Relaxed structures from a DFT study of an O vacancy near the interface of amorphous Al2O3 on ZnO(11-20)

They can include metastable forms and reference structures, such as a clean host or a free molecule. Learned potentials proposed many of the starting structures, and made any amorphous part.

A periodic cell (Al100O277Zn128, charge +2), relaxed in HSE06:
505
Lattice="11.2082 10.4233 0 -11.2082 10.4233 0 0 0 24.4161" pbc="T T T"
Zn 7.5 13.149 0.233
Zn -3.728 13.162 0.214
O -7.269 7.181 0.484
O 3.911 7.168 0.52
O -3.651 10.06 0.53
O -3.619 15.163 0.523
O -1.517 1.779 0.559
Zn 3.801 5.166 0.601
O 7.543 10.068 0.575
Zn -1.642 10.181 0.565
Zn 9.544 10.253 0.592
O -1.409 12.116 0.587
Zn 3.825 15.6 0.592
O -3.653 4.623 0.693
O 1.85 4.609 0.724
Zn 1.954 7.909 0.749
Zn 1.843 13.065 0.749
O 1.848 15.069 0.712
Zn 1.986 18.339 0.743
Zn 1.856 2.616 0.761
O -1.736 7.28 0.789
Zn -3.582 7.92 0.757
Zn 7.624 7.981 0.816
O -9.213 9.816 0.795
O 1.977 9.809 0.796
O -7.434 12.496 0.818
O 3.761 12.523 0.823
O -1.738 17.76 0.849
Zn -1.884 5.243 0.892
Zn -7.465 10.486 0.898
Zn 3.711 10.515 0.935
Zn -1.861 15.737 1.015
O -4.457 12.553 2.126
Zn -0.858 2.536 2.249
O 4.758 4.655 2.25
Zn -4.565 5.215 2.245
Zn -6.374 7.823 2.233
Zn -4.464 10.571 2.246
O 6.713 12.517 2.192
Zn -4.547 15.649 2.164
O -4.518 7.221 2.319
O 6.685 7.217 2.341
Zn 4.821 7.816 2.251
O -6.322 9.819 2.31
O -0.833 9.758 2.335
O 4.862 9.807 2.323
O 10.38 9.804 2.341
Zn -10.169 10.409 2.341
Zn 1.022 10.405 2.341
Zn 6.714 10.565 2.3
Zn -0.838 12.936 2.265
O 4.727 15.087 2.264
O 1.044 1.976 2.369
O -0.806 4.534 2.354
Zn 1.037 5.224 2.443
O 1.114 7.176 2.42
Zn -0.743 7.802 2.403
O 1.064 12.399 2.367
Zn -6.327 13.107 2.357
Zn 4.869 13.116 2.372
O -0.8 14.944 2.405
Zn 1.044 15.663 2.442
O 1.118 17.617 2.417
Zn -0.727 18.277 2.453
Zn -3.586 13.054 3.833
Zn 7.613 13.053 3.85
O -1.731 1.972 3.921
O -3.62 4.604 3.913
Zn 3.9 5.221 3.936
O -7.288 7.219 3.892
O 3.92 7.199 3.907
Zn -3.588 7.818 3.939
O -3.604 9.813 3.867
O 7.61 9.793 3.894
Zn -7.29 10.406 3.942
O -7.28 12.398 3.927
O -1.731 12.387 3.931
O 3.913 12.393 3.937
O -3.628 15.033 3.869
Zn 3.88 15.66 3.939
Zn 2.041 2.573 3.959
O 2.041 4.555 3.986
Zn -1.742 5.172 3.986
O -1.723 7.157 3.988
Zn 2.049 7.828 4.006
Zn 7.618 7.804 3.966
O -9.168 9.811 3.974
O 2.028 9.801 3.972
Zn -1.727 10.402 3.951
Zn 3.903 10.405 3.955
Zn 9.475 10.417 3.965
Zn 2.036 13 3.962
O 2.025 14.987 3.987
Zn -1.748 15.597 4.028
O -1.717 17.58 4.012
Zn 2.05 18.261 4.01
Zn -0.766 2.564 5.529
Zn -4.507 5.196 5.545
Zn -6.364 7.796 5.544
Zn -4.488 10.403 5.525
Zn 6.715 10.391 5.546
O -4.479 12.392 5.501
O 6.719 12.375 5.511
Zn 4.854 13.01 5.548
O 4.825 14.995 5.547
Zn -4.502 15.599 5.54
O 1.11 1.948 5.586
O -0.758 4.544 5.583
O 4.83 4.563 5.56
Zn 1.115 5.167 5.618
O 1.116 7.15 5.62
O -4.497 7.178 5.58
O 6.716 7.156 5.604
Zn -0.76 7.774 5.584
Zn 4.846 7.778 5.556
O -6.358 9.776 5.557
O -0.783 9.761 5.576
O 4.848 9.756 5.553
O 10.435 9.755 5.574
Zn -10.113 10.389 5.588
Zn 1.089 10.386 5.585
O 1.093 12.369 5.577
Zn -6.354 13.004 5.554
Zn -0.779 12.979 5.553
O -0.785 14.964 5.623
Zn 1.086 15.599 5.604
O 1.107 17.581 5.616
Zn -0.772 18.195 5.625
O -3.547 4.528 7.144
O -3.558 9.749 7.149
Zn -3.548 12.968 7.14
Zn 7.665 12.967 7.127
O -1.676 1.906 7.166
Zn 2.062 2.549 7.192
O 2.059 4.528 7.241
Zn -1.673 5.145 7.219
Zn 3.931 5.151 7.212
O -7.287 7.15 7.183
O -1.681 7.128 7.213
O 3.934 7.131 7.199
Zn 7.65 7.745 7.229
Zn -3.547 7.767 7.195
Zn 2.06 7.754 7.234
O -9.161 9.745 7.2
O 2.038 9.735 7.195
O 7.651 9.725 7.164
Zn 9.519 10.346 7.212
Zn -7.29 10.37 7.176
Zn -1.686 10.361 7.222
Zn 3.907 10.367 7.158
O -1.68 12.347 7.206
O -7.27 12.357 7.183
O 3.919 12.353 7.16
Zn 2.048 12.977 7.178
O -3.575 14.951 7.179
O 2.037 14.959 7.212
Zn 3.904 15.59 7.178
Zn 2.045 18.187 7.232
Zn -1.697 15.555 7.267
O -1.687 17.538 7.258
Zn 4.894 12.964 8.746
O 1.152 1.903 8.839
Zn -0.727 2.507 8.762
O -0.722 4.483 8.838
Zn -4.472 5.145 8.753
Zn -6.338 7.749 8.797
Zn -0.72 7.739 8.806
Zn 4.88 7.733 8.814
O -6.341 9.73 8.79
O 4.858 9.709 8.757
Zn -10.093 10.337 8.82
Zn -4.464 10.339 8.787
Zn 6.728 10.322 8.794
Zn 1.105 10.353 8.81
O -4.44 12.328 8.805
O 1.136 12.336 8.811
O 6.75 12.308 8.767
Zn -0.74 12.933 8.828
Zn -6.307 12.959 8.783
O 4.862 14.948 8.795
Zn -4.462 15.543 8.829
Zn 1.102 15.549 8.833
O -0.746 20.111 8.836
Zn 1.146 5.116 8.885
O -4.465 7.126 8.852
O 1.15 7.099 8.882
O 6.754 7.102 8.902
O -0.76 9.72 8.858
O -6.344 14.939 8.858
O -0.77 14.92 8.91
O 1.129 17.534 8.875
Zn -0.75 18.127 8.876
O -3.512 4.458 10.319
Zn 3.891 10.345 10.333
O -1.647 1.798 10.382
Zn 2.138 2.527 10.405
O -7.242 7.095 10.439
O -1.642 7.054 10.409
O -9.143 9.682 10.412
O -3.515 9.693 10.384
O 2.04 9.681 10.398
O 7.663 9.659 10.402
Zn -7.28 10.336 10.395
O -7.204 12.331 10.423
O 3.988 12.335 10.373
Zn -3.476 12.905 10.397
Zn 7.704 12.902 10.357
Zn 2.118 12.961 10.386
O -3.527 14.89 10.448
O 2.047 14.95 10.444
Zn 3.926 15.534 10.41
O 2.071 4.509 10.543
Zn -1.643 5.065 10.481
Zn 3.956 5.101 10.498
O 3.986 7.076 10.46
Zn -3.501 7.719 10.453
Zn 2.12 7.719 10.463
Zn 7.702 7.691 10.513
Zn 9.541 10.227 10.478
O -1.612 12.271 10.491
O -1.64 17.479 10.54
Zn 2.093 18.129 10.465
Zn -1.629 10.264 10.555
Zn -1.641 15.483 10.595
Zn -0.616 2.365 11.899
O 4.896 9.67 11.89
Zn -4.366 5.062 11.979
Zn -0.71 7.585 12.049
O -6.268 9.693 11.989
O 1.265 12.192 12.01
Zn 4.887 12.89 12.032
O 1.256 1.771 12.065
O -0.643 4.303 12.089
Zn -6.342 7.685 12.089
Zn 4.9 7.674 12.095
Zn -10.007 10.187 12.118
Zn -4.374 10.217 12.086
Zn 1.177 10.205 12.12
Zn 6.77 10.186 12.105
O 6.802 12.238 12.061
O -4.395 12.291 12.13
Zn -0.618 12.837 12.092
Zn -6.308 12.896 12.088
O 4.95 14.912 12.074
Zn -4.355 15.442 12.146
O -4.469 7.027 12.232
O -0.703 9.56 12.21
O -6.285 14.908 12.207
Zn 1.184 15.497 12.188
O 1.19 17.535 12.24
Zn -0.747 18.04 12.208
O -0.714 20.066 12.176
Zn 1.194 5.084 12.275
O 6.772 7.004 12.33
O 1.249 7.131 12.257
O -0.677 14.839 12.274
O -3.178 4.138 13.162
O -1.922 6.455 13.162
O -3.147 9.181 13.183
O 8.127 9.175 13.176
O 2.647 9.406 13.234
O 2.512 14.516 13.209
O -8.58 9.36 13.261
O -7.515 11.973 13.348
O 3.703 12.004 13.344
O 9.295 11.996 13.397
O -3.116 14.627 13.406
O 3.692 17.166 13.421
Al 2.149 2.347 13.54
O 2.503 4.113 13.495
O 3.763 6.749 13.462
Al -3.309 7.473 13.549
Al -7.079 10.274 13.53
Al 4.148 10.302 13.452
O -1.936 11.957 13.468
Al 2.137 12.815 13.51
Al -3.431 12.917 13.505
Al 7.714 12.903 13.46
Al 3.986 15.402 13.521
Al -1.504 4.781 13.644
Al 2.308 7.747 13.599
O -1.832 17.078 13.563
Al 2.197 18.129 13.612
Al 4.032 5 13.726
Al 7.841 7.52 13.683
Al 9.477 10.173 13.703
Al -1.635 9.812 13.919
Al -1.421 15.335 13.929
O 5.595 10.01 14.334
O 0.57 12.996 14.31
O 0.29 5.452 14.373
O 0.736 2.693 14.512
O -5.745 10.069 14.587
O -0.157 10.539 14.63
O 10.962 10.544 14.601
O 0.361 15.773 14.715
O -1.251 8.231 14.839
O 6.701 12.478 14.828
Al -0.78 1.908 14.866
Al -0.87 12.182 14.91
O -4.362 12.514 14.952
O -6.206 14.69 15.01
O 4.719 14.743 14.952
O -1.586 3.641 15.058
O 1.397 8.063 15.124
O 1.169 18.481 15.077
Al -0.01 6.987 15.159
O -3.603 7.198 15.287
O -1.423 14.048 15.326
Al 1.397 4.239 15.364
O 7.476 7.333 15.411
O 8.518 10.367 15.418
Al 6.76 10.726 15.36
Al -4.432 10.763 15.434
O -2.705 10.318 15.502
Al 0.701 14.243 15.57
Al -10.384 9.724 15.728
O 2.801 5.494 15.776
Al 0.973 9.802 15.757
O -8.968 10.656 15.778
O 2.352 10.815 15.805
O 2.676 16.383 15.925
O 2.306 13.567 15.957
Al 5.979 13.668 15.98
Al 0.812 16.988 15.972
O 2.704 2.929 16.058
Al -4.9 13.801 16.057
O -4.363 4.804 16.232
Al -2.194 7.692 16.276
O 4.924 7.804 16.301
Al -4.757 6.493 16.437
O -5.949 7.834 16.429
Al 3.551 14.739 16.366
O -4.186 15.384 16.378
Al 3.872 4.183 16.454
Al 6.145 6.523 16.496
O -1.096 1.755 16.603
O -0.866 6.567 16.643
O -0.992 16.965 16.628
O -1.088 12.009 16.66
Al -2.508 17.781 16.71
Al -1.188 3.522 16.791
O 0.42 4.287 16.907
Al -7.402 6.903 16.903
Al -8.377 11.794 16.914
Al 3.049 12.007 16.906
Al 3.425 6.815 16.993
O 6.285 10.505 17.023
Al 9.365 10.542 17.044
O 4.49 13.225 16.978
Al -1.836 10.421 17.126
O -4.875 10.715 17.134
O -0.159 9.594 17.23
Al -1.501 13.65 17.168
O -0.237 20.058 17.201
O 0.222 14.446 17.288
O 7.132 13.131 17.35
O -3.466 13.303 17.427
O -6.176 13.525 17.362
O 4.68 5.577 17.517
O 4.604 15.877 17.499
O -2.597 8.739 17.617
Al 4.969 9.23 17.606
Al -6.152 9.314 17.589
O 8.662 8.826 17.681
O 1.742 6.831 17.758
O 1.159 17.234 17.757
Al -3.813 4.479 17.902
O -7.328 10.599 17.859
O 3.918 10.613 17.902
Al 0.213 5.898 18.004
O -3.925 6.507 18.007
O -3.846 17.152 17.951
O -2.043 4.351 18.102
Al -3.667 15.171 18.06
O -7.617 8.051 18.172
Al 6.954 11.662 18.244
Al -4.107 11.846 18.293
Al -0.305 16.24 18.267
O 3.851 8.004 18.382
O 2.025 12.046 18.437
O -1.923 15.083 18.38
O -9.223 11.95 18.496
O 8.615 11.153 18.589
O -2.562 11.08 18.672
O 2.697 14.668 18.728
O 2.835 4.142 18.776
Al -3.679 8.05 18.855
Al -0.077 8.999 18.906
Al 1.183 13.571 18.924
Al -6.571 14.721 18.914
Al -0.295 19.378 18.879
Al 7.558 8.259 18.956
Al 4.448 14.883 19.006
Al 2.14 18.022 18.988
Al 1.294 3.088 19.085
O -0.549 7.295 19.124
O -5.145 9.084 19.1
O 6.092 9.207 19.134
Al 2.388 7.681 19.177
Al -8.486 10.491 19.217
Al 2.776 10.631 19.219
O 6.212 14.588 19.226
O -9.735 9.199 19.279
O 1.634 9.256 19.34
O -0.501 12.873 19.266
O -4.78 14.694 19.319
O -0.918 17.705 19.253
O -0.378 2.405 19.367
O 0.368 4.749 19.392
Al -1.278 3.946 19.721
O 0.334 15.226 19.668
O 6.237 11.917 19.931
O -4.944 11.968 19.924
Al -1.271 14.375 19.999
Al -1.541 11.659 20.1
Al 9.641 11.697 20.062
O -0.809 9.946 20.205
O 10.27 9.946 20.201
O -2.615 2.775 20.28
Al -5.518 10.288 20.409
O -2.592 13.158 20.384
O 2.158 17.105 20.406
O 2.258 6.62 20.482
O -3.094 7.742 20.47
Al 5.651 10.308 20.478
Al 6.926 13.563 20.513
Al 2.442 4.788 20.641
Al -1.45 6.947 20.644
O 7.953 7.745 20.558
O -7.33 10.286 20.614
Al -4.23 13.602 20.636
Al 2.18 15.248 20.583
O 4.281 4.609 20.703
O 3.864 10.34 20.668
O 1.715 13.442 20.747
O 4.093 15.133 20.73
O 1.807 3.062 20.825
O -1.793 5.221 20.863
Al -1.646 17.385 20.895
O -1.859 15.628 21.091
O -0.172 7.567 21.741
O -4.393 4.384 21.787
O -4.599 9.663 21.779
O -0.22 18.087 21.776
O -1.066 1.21 21.946
O 6.563 9.677 21.852
O -4.362 14.798 21.941
Al -0.357 20.377 21.942
Al -0.314 9.955 21.963
O -9.846 10.6 21.957
O 1.374 10.62 22.021
O -1.049 11.617 21.954
Al 5.206 15.502 22.041
Al 5.238 5.068 22.103
O -5.79 6.839 22.097
Al 1.611 7.062 22.128
Al -4.137 7.775 22.076
Al 1.649 12.438 22.132
Al 1.567 17.537 22.08
Al 1.627 1.983 22.151
O 5.392 6.829 22.173
Al 7.006 7.81 22.153
O 1.89 5.252 22.34
Al -8.099 10.109 22.31
Al 3.105 10.133 22.349
O 1.751 15.723 22.291
Al -2.604 4.936 22.47
O -8.306 8.277 22.503
O 2.901 8.287 22.525
O -2.742 6.783 22.73
O -7.943 11.987 22.695
O 3.281 12.033 22.693
Al -2.64 15.362 22.738
O -2.697 17.314 22.753
O -2.467 3.299 23.072
O -2.434 13.66 23.15
Al -1.105 2.302 23.339
O 0.667 2.812 23.442
Al -6.654 7.924 23.363
Al 4.522 7.934 23.419
O -1.022 9.201 23.405
Al -1.058 12.68 23.382
O 0.683 13.243 23.435
O -0.908 5.298 23.543
Al -0.966 7.333 23.511
O -6.707 9.806 23.529
O -6.646 14.58 23.483
O 4.581 14.609 23.463
O -1.018 19.698 23.456
O 4.473 9.824 23.58
Al -4.863 10.164 23.553
Al 6.314 10.185 23.614
O -5.115 12 23.581
O 6.092 12.012 23.631
Al -6.69 12.806 23.638
Al -0.956 17.851 23.588
Al 0.848 5.028 23.713
O -4.83 8.249 23.748
Al 4.527 12.837 23.652
Al 0.818 15.517 23.733
O -0.943 15.753 23.654
O 6.338 8.258 23.82
O 0.88 6.947 23.882
O 0.865 17.42 23.888
